[SevenNet-0 (machine-learned potential)] Ba3HfZr2Sb6 (space group C2/m, No. 12) (remark: without LO-TO splitting): highest Γ-point phonon frequency = 144 cm⁻¹
[PET-OMAD-S (machine-learned potential)] Ga7AsSb6 (space group I-4m2, No. 119): VRH shear modulus G = 27.30 GPa, Young's modulus (Voigt–Reuss–Hill average) = 69.26 GPa, C11 = 91.79 GPa, C12 = 20.53 GPa, C13 = 37.68 GPa, C33 = 73.93 GPa